We ran PBEsol on rhombohedral Hg<sub>2</sub>PH [R3m, #160] and found that its theoretical VBM–CBM gap is 0.00 eV. When cubic SnSi<sub>2</sub> [Fm-3m, #225] (at 3 GPa) is calculated with PW91, the theoretical VBM–CBM gap is 0.00 eV.